Simulation summary

Crystal  Symmetry  System  Theory  Remark  Result  expt.
scandium gallium aluminum nitride ScGaAl2N4  Cm  uniaxial strain ε = -3% along [001]  DFT (PBEsol)  -  unit-cell edge length a 11.78 Å; unit cell dimension b 3.248 Å; c-axis lattice parameter 5.415 Å; density 4.065 g/cm³; average nearest-neighbour interatomic distance 1.915 Å; shortest Al–neighbor distance in the first coordination shell 1.875 Å  -
AlGeP  P3m1  -  DFT-LDA  -  volume per atom 20.9 Å³ per atom  -
InAlPSb  Pmc2_1  -  DFT-LDA  -  longitudinal wave speed c_L in a polycrystal 4.774 km/s; polycrystalline transverse sound velocity 2.614 km/s; Debye temperature from elastic constants 291.9 K  -
HfWCS  P-6m2  -  r2SCAN+SOC  -  formation energy -0.74 eV/atom  -
CaTlInBrCl3  Cm  -  optPBE-vdW  -  volume per atom 32.0 Å³ per atom  -
calcium magnesium bismuth chloride CaMgBiCl  R-3m  -  HISS+SOC  -  calculated E_g 1.52 eV  -
ruthenium  -  -  PBEsol+DMFT  -  maximum dynamically screened moment of a d shell in the paramagnetic state 0.067 μB; maximum equal-time d-shell moment 1.584 μB; quasiparticle mass renormalisation 1.183  -
PbLa2SnO6  R3  -  PBEsol+D3(BJ)  -  volume per atom 15.7 Å³ per atom  -
Ti3Ru2CoAl3  P-62m  -  MACE-MPA-0 (machine-learned potential)  -  B_0 145 GPa  -
manganese(II) oxide  P6_3mc  -  TASK  not the ground state  N(E) within ~0.2 eV of E_F 0.033 states/eV per atom; electron spin polarization in an energy window around E_F 100 %; largest local magnetic moment (spin contribution) 4.578 μB  MnO (Fm-3m): ordered moment 4.58 μB (for Mn)
tantalum carbide Ta3C2  P4/mbm  -  DFT (r2SCAN)  -  density 15.65 g/cm³; average nearest-neighbour interatomic distance 2.315 Å; unit-cell edge length a 6.184 Å; c-axis lattice parameter 3.146 Å; average distance from Ta to its 4 nearest neighbors 2.374 Å  -
TaPtAl intermetallic  F-43m  uniaxial strain ε = -2.4% along [110]  EAM (force field)  -  volume per atom 19.1 Å³ per atom  -
SrNiZnAl2 intermetallic  I4mm  using the SrPtZnAl2 cell parameters  hybrid DFT (HSE06)  -  calculated E_g 0.00 eV  -
CdAl2SeTe3  P1  -  DFT (PBEsol)  -  hole conductivity effective mass (directional harmonic mean) 0.322 m0; G_H 17.53 GPa; isotropic Young's modulus in the Voigt–Reuss–Hill (VRH) scheme 44.31 GPa; Poisson's ratio (Voigt–Reuss–Hill average) 0.264; longitudinal wave speed c_L in a polycrystal 3.321 km/s  -
Rh5Cd intermetallic  P4/mmm  -  hybrid DFT (HSE06)  -  lowest zone-centre optic mode frequency (negative when imaginary) 83.78 cm^-1  -
chlorotrifluoromethane  Cmc2_1  -  rVV10  -  lowest zone-centre optic mode frequency (negative when imaginary) 31.26 cm^-1  -